| crystal | symmetry | case | theory | remark | result |
|---|---|---|---|---|---|
| tetragonal BaNb$_{7}$O$_{9}$ | P4/mmm | vanadium on the Nb site (site 3 of 3), 1/14 substitution | DFT-PBEsol | - | density of states within about 0.4 eV of the Fermi level 0.316 states/eV per atom |
| tetragonal Ag$_{8}$Pt | I4/mmm | - | DFT (LDA) | - | density of states within about 0.4 eV of the Fermi level 0.263 states/eV per atom |
| L12 Pt3Ag | Pm-3m | - | DFT-r2SCAN | - | density of states within about 0.4 eV of the Fermi level 0.818 states/eV per atom |
| hexagonal Pd2Ge | P-62m | Pb substituting for Pd (11-fold site), 16.7% Pb | HSE12s+SOC | - | density of states within about 0.4 eV of the Fermi level 0.289 states/eV per atom |
| tetragonal BiFe$_{2}$Pd$_{9}$ | P4/mmm | - | WC | - | density of states within about 0.4 eV of the Fermi level 0.858 states/eV per atom; spin polarisation near the Fermi level -41.28 %; largest spin moment on one atom 3.436 μB |
| rhombohedral P$_{3}$Te$_{4}$Y$_{8}$Zn | R$\bar{3}$m | neutral P$_{i}$, 32-atom supercell | DFT-PBEsol | - | density of states within about 0.4 eV of the Fermi level 0.415 states/eV per atom |
| tetragonal Ni$_{9}$Sb$_{2}$Ta | P4/mmm | - | DFT-r2SCAN | - | density of states within about 0.4 eV of the Fermi level 0.636 states/eV per atom |
| BaMgCu2Si2 | P-3m1 | Zn substituting for Cu, 5.56% Zn | mTASK | - | density of states within about 0.4 eV of the Fermi level 0.377 states/eV per atom |
| tetragonal HNTi | P4/nmm | - | DFT (LDA) | - | density of states within about 0.4 eV of the Fermi level 0.256 states/eV per atom |
| FeCo3Ga4 | P4/mmm | - | DFT-HSE06 | - | density of states within about 0.4 eV of the Fermi level 0.294 states/eV per atom; spin polarisation near the Fermi level -24.76 %; largest spin moment on one atom 3.118 μB |
| Nb5BGe3 | P63/mcm | Sb substituting for Ge, 8.33% Sb | DFT-HSE06 | - | density of states within about 0.4 eV of the Fermi level 0.395 states/eV per atom |
| low-temperature orthorhombic lanthanum cuprate | - | Ga$_{Cu}$, 1/4 substitution | DFT-PBEsol | - | density of states within about 0.4 eV of the Fermi level 0.080 states/eV per atom |
| orthorhombic Co$_{5}$Ti$_{6}$ | Cmmm | neutral H$_{i}$, 33-atom supercell | DFT-PBEsol | - | density of states within about 0.4 eV of the Fermi level 1.119 states/eV per atom; spin polarisation near the Fermi level 6.71 % |
| trigonal Sn$_{2}$Ta | P3$_{1}$12 | neutral Ta$_{Sn}$, 27-atom supercell | r2SCAN+D3(BJ)-ATM | - | density of states within about 0.4 eV of the Fermi level 0.407 states/eV per atom |
| rhombohedral Ir$_{2}$PdSn$_{4}$ | R$\bar{3}$m | Zn$_{Sn}$ (6-fold site), 1/16 substitution | DFT-r2SCAN | - | density of states within about 0.4 eV of the Fermi level 0.414 states/eV per atom |
| orthorhombic C$_{2}$Ge$_{5}$Si$_{9}$ | Pmm2 | - | GFN1-xTB (tight binding) | - | density of states within about 0.4 eV of the Fermi level 0.088 states/eV per atom |
| cubic LiPd$_{2}$ | Fd$\bar{3}$m | - | DFT-PBEsol | - | density of states within about 0.4 eV of the Fermi level 0.439 states/eV per atom |
| YSc2Rh3 | P4/mmm | neutral Rh vacancy (13-fold site), 24-atom cell | r2SCAN+SOC | - | density of states within about 0.4 eV of the Fermi level 0.482 states/eV per atom |
| monoclinic Ga$_{3}$N$_{2}$Y$_{7}$ | P2/m | In$_{Ga}$ (12-fold site), 1/6 substitution | DFT-HSE06 | - | density of states within about 0.4 eV of the Fermi level 0.311 states/eV per atom |
| cubic Laves phase LaRh$_{2}$ | - | Au$_{Rh}$, 1/16 substitution | DFT-HSE06 | doubtful: the average over energy may be far from the value at the Fermi level itself, and can even change the other way | density of states within about 0.4 eV of the Fermi level 0.429 states/eV per atom |
| orthorhombic NbSi$_{6}$TaW | Fmm2 | - | DFT-HSE06 | - | density of states within about 0.4 eV of the Fermi level 0.207 states/eV per atom |
| cubic GeSnV$_{6}$ | Pm$\bar{3}$ | - | DFT (LDA) | - | density of states within about 0.4 eV of the Fermi level 1.362 states/eV per atom |
| monoclinic CuIrO$_{5}$Sr | C2/c | - | DFT-PBEsol | - | density of states within about 0.4 eV of the Fermi level 0.712 states/eV per atom; spin polarisation near the Fermi level 0.98 %; largest spin moment on one atom 0.086 μB |
| triclinic AgAl$_{8}$CuRh$_{2}$ | P$\bar{1}$ | neutral Cu$_{Al}$ (site 2 of 4), 24-atom supercell | DFT-PBEsol | - | density of states within about 0.4 eV of the Fermi level 0.252 states/eV per atom |
| hexagonal Ag$_{2}$Nb | P6/mmm | - | DFT-PBEsol | - | density of states within about 0.4 eV of the Fermi level 0.392 states/eV per atom |
| tetragonal Al$_{6}$SrZn$_{2}$ | P4/mmm | neutral V$_{Zn}$, 36-atom supercell | DFT-HSE06 | - | density of states within about 0.4 eV of the Fermi level 0.356 states/eV per atom |
| cubic Zn$_{3}$Zr | Pm$\bar{3}$m | Sc$_{Zr}$, 1/8 substitution | HSEsol | - | density of states within about 0.4 eV of the Fermi level 0.521 states/eV per atom |
| L12 Fe$_{3}$Ga | Pm$\bar{3}$m | Pd$_{Fe}$, 1/24 substitution | DFT-PBEsol | - | density of states within about 0.4 eV of the Fermi level 0.693 states/eV per atom; spin polarisation near the Fermi level -23.58 %; net spin moment of the cell 53.16 μB; largest spin moment on one atom 2.421 μB |
| rhombohedral Pt$_{3}$Sn$_{4}$ | R$\bar{3}$m | neutral V$_{Sn}$ (7-fold site), 28-atom supercell | DFT-HSE06 | - | density of states within about 0.4 eV of the Fermi level 0.289 states/eV per atom |
| Zr4NiSn | P4/mcc | Sb substituting for Sn, 1 in 4 | r2SCAN+SOC | - | density of states within about 0.4 eV of the Fermi level 1.051 states/eV per atom |
| rhombohedral Bi$_{2}$GeSe$_{4}$ | R$\bar{3}$m | neutral Ge$_{Bi}$, +0.8% biaxial strain in the (0001) plane of the ordered structure, 28-atom supercell | optB88-vdW | - | density of states within about 0.4 eV of the Fermi level 0.419 states/eV per atom |
| La2Pd3InSn4 | P-4m2 | neutral In interstitial, 30-atom cell | MS-B86bl | - | density of states within about 0.4 eV of the Fermi level 0.405 states/eV per atom |